Calculated properties

1. (010)-oriented Pt2Nb surface (space group Immm), d_slab = 9.9 Å: DFT-PBE γ_surf 2.7 J m⁻²